First-principles data

formula & symmetry & case & theory & remark & result \\
\hline
Pt4SSe4Te3 & P1 & Sb substituting for Pt (next to 1 S, 1 Se and 4 Te), 1 in 8 & r2SCAN+rVV10 & - & density of states within about 0.4 eV of the Fermi level 0.229 states/eV per atom \\
orthorhombic CuZr2P & No. 38 & - & HSE06 & - & density of states within about 0.4 eV of the Fermi level 0.449 states/eV per atom \\
HfZrBi & Pnma & (001) surface, 14.2 Å film & HSE06 & - & theoretical band gap 0.00 eV \\
Sb4Se3Te3 & Immm & (010) surface, 9.1 Å film & PET-OMAD-S (machine-learned potential) & - & surface energy 0.17 J/m² \\
tetragonal Ga4Rh5Fe(110) surface & No. 123 & 8.4-Å-thick slab & PET-OMat-S (machine-learned potential) & - & surface energy 1.33 J/m² \\
tetragonal NbOBr3 & No. 113 & neutral vacant niobium site, 40 atoms per supercell & LDA & - & theoretical gap between filled and empty levels 0.409 eV \\
Ba3V2O8 & R-3m & As substituting for O (5-fold site), 1 in 16 & HSE06 & - & lattice constant a 6.130 Å; lattice constant c 21.37 Å; mean distance from the doped site to its nearest neighbour 2.331 Å; change in volume per atom 8.874 % \\
hcp Ca(0001) surface & No. 194 & 9.6-Å-thick slab & r2SCAN+D4 & doubtful: it includes the strain energy of another functional's geometry & surface energy 0.52 J/m² \\
PtPd5 & P-6m2 & (11-20) surface, 6.8 Å film & r2SCAN+SOC & - & density of states within about 0.2 eV of the Fermi level 1.943 states/eV per atom \\
Zr3Zn4In2 & C2/m & - & PBEsol & - & density of states within about 0.2 eV of the Fermi level 0.452 states/eV per atom \\
orthorhombic Cu5Au & No. 65 & - & r2SCAN+D3(BJ)+SOC & doubtful: it includes the strain energy of another functional's geometry & energy of formation -0.02 eV per atom \\
tetragonal CsIF & No. 139 & - & HSE06 & - & theoretical smallest direct gap 3.139 eV \\